First-principles data

## product complex for the gas-phase protonolysis reaction IrF6 + PH3 → Ir(PH2)F5 + HF, quartet spin state
ωB97X-D3(BJ) results
entropy at 298 K and 1 bar relative to the separated reactants: -108.8 J/(mol K)
total Hirshfeld charge on the first reactant's atoms: -0.54 e
net spin population on the first reactant's atoms: 2.15

## the reactant complex of the gas-phase silylation RuF5 + Si2Cl6 → Ru(SiCl3)F4 + SiCl3F, quartet
ωB97X-D3(BJ) results
entropy at 298 K and 1 bar relative to the separated reactants: -173.5 J/(mol K)
Ru-Cl distance (additional bond between the two reactants): 2.48 Å
Ru-Cl Mayer bond order (additional bond between the two reactants): 0.53
total Hirshfeld charge on the first reactant's atoms: -0.22 e
net spin population on the first reactant's atoms: 2.99

## reactant complex of the gas-phase abstraction Rh(EtCp)(chd) + Br → Rh(cyclo[CH2CHCHCHCHCH])(EtCp) + HBr, doublet; chd: 1,3-cyclohexadiene
ωB97X-D3(BJ) results
entropy at 298 K and 1 bar relative to the separated reactants: -113.5 J/(mol K)
Rh-Br distance (additional bond between the two reactants): 2.44 Å
Rh-Br Mayer bond order (additional bond between the two reactants): 0.74
total Hirshfeld charge on the first reactant's atoms: 0.31 e
net spin population on the first reactant's atoms: 0.94

## exit-channel complex of the gas-phase protolysis Nb(N(CH3)2)5 + HCl ⟶ Nb(N(CH3)2)4Cl + HN(CH3)2, singlet spin state
ωB97X-D3(BJ) results
entropy at 298 K and 1 bar relative to the separated reactants: -160.7 J/(mol K)
total Hirshfeld charge on the first reactant's atoms: 0.21 e